ZrSn2S6 [C2/m], -2.25% biaxial strain in the (001) plane by GGA-PBEsol => mean electron effective mass 0.66 electron masses
ordered Ge0.5Si0.5O2 [C2/m], at 1.5 GPa by HSE06@PBE => theoretical smallest direct gap 5.031 eV
Ti2MoCN2 [P-3m1] by r²SCAN => formation energy -1.24 eV per atom
ordered Mg0.5Zn0.5O [Pmma] by PBE+D3(BJ) => volume 11.3 Å³ per atom
MnFeNi6 [P4/mmm], +1% biaxial strain in the (001) plane by GGA-PBE => volume 11.5 Å³ per atom
Ga3AsSb2 [Imm2] by GGA-PBE (remark: without LO-TO splitting) => highest zone-center phonon frequency 240 cm⁻¹
Hf3Mo3C2N4 [P3m1] by GGA-PBE => density of states within about 0.4 eV of the Fermi level 0.430 states/eV per atom
La4FeCuO8 [Cmmm], +1.6% biaxial strain in the (010) plane by GGA-PBE => net magnetic moment 0.21 μB per atom
La4MnFe3Si4 [P-4m2], +4.5% biaxial strain in the (110) plane, other dimensions held by MACE-MPA-0 (machine-learned potential) => energy relative to the unstrained cell 26.12 meV/atom, mean in-plane stress, positive in tension 4.273 GPa
fcc titanium by DFT-LDA (remark: doubtful: it includes the strain energy of another functional's geometry) => energy relative to the hcp structure 55.04 meV/atom
Ge3S2Se [P-3m1] by MACE-MPA-0 (machine-learned potential) => shear modulus (Hill average) 32.31 GPa, Young's modulus (Hill average) 83.44 GPa, elastic constant C11 107.7 GPa, elastic constant C12 38.36 GPa, elastic constant C13 53.87 GPa, elastic constant C33 91.59 GPa
MgBe2As2 [P-3m1] by r²SCAN => lowest optical phonon at the zone centre (negative if imaginary) 104.2 cm⁻¹, mean electronic relative permittivity 9.392, long-wavelength refractive index (mean over directions) 3.065
magnesium difluoride (MgF2) [P6_222] by GGA-PBEsol (remark: doubtful) => hole mass (harmonic mean over directions) 8.175 m_e
PtSi [P213] by GGA-PBEsol => density of states within about 0.2 eV of the Fermi level 0.246 states/eV per atom
GaAl2As3 [P3m1], on the lattice of GaAl2P3 by PET-MAD-S 1.6 (machine-learned potential) => bulk modulus 111 GPa
Co2Pd [P-3m1], +1.5% uniaxial strain along [0001] by GGA-PBEsol => density of states within about 0.2 eV of the Fermi level 0.887 states/eV per atom, mean Fermi velocity 3.656 10⁵ m/s, spin polarisation near the Fermi level -61.04 %, largest spin moment on one atom 1.790 μB